DFT results

[r²SCAN] hexagonal intermetallic LiZnGa in P6₃/mmc: density = 5.06 g/cm^3, energy relative to the most stable decomposition products = 29 meV per atom, cohesive energy of the solid = 2.20 eV atom⁻¹, density of states at the Fermi level = 0.23 per eV per atom
[r²SCAN] rhombohedral Al3 B4 O12 Sc1 in R32: density = 3.44 g/cm^3, energy relative to the most stable decomposition products = 9 meV per atom, cohesive energy of the solid = 6.69 eV atom⁻¹
[r²SCAN] orthorhombic lithium scandium cobalt carbide LiSc₂CoC₄ in Immm: density = 4.01 g/cm^3, energy relative to the most stable decomposition products = 110 meV per atom, cohesive energy of the solid = 5.87 eV atom⁻¹, density of states at the Fermi level = 0.24 per eV per atom
[r²SCAN] hexagonal intermetallic CaCu₂Al₃ in P6/mmm: density = 4.06 g/cm^3, energy relative to the most stable decomposition products = -9 meV per atom, cohesive energy of the solid = 3.80 eV atom⁻¹, density of states at the Fermi level = 0.25 per eV per atom
[r2SCAN+rVV10] Cs2PtS2 in Immm: density = 6.14 g/cm^3, energy relative to the most stable decomposition products = -88 meV per atom, cohesive energy of the solid = 3.89 eV atom⁻¹
[r2SCAN+rVV10] orthorhombic sodium strontium tin selenide Na₂SrSnSe₄ in Fmm2: density = 4.54 g/cm^3, energy relative to the most stable decomposition products = 25 meV per atom, cohesive energy of the solid = 3.59 eV atom⁻¹
[r²SCAN] monoclinic niobium(IV) selenide in C2/m: density = 6.03 g/cm^3, energy relative to the most stable decomposition products = 45 meV per atom, cohesive energy of the solid = 4.79 eV atom⁻¹, density of states at the Fermi level = 0.48 per eV per atom; vs experiment: NbSe2 (P63/mmc): density 6.3 g/cm³
[r²SCAN] LiZnIn in P-6m2: density = 5.45 g/cm^3, cohesive energy of the solid = 2.01 eV atom⁻¹, density of states at the Fermi level = 0.238 per eV per atom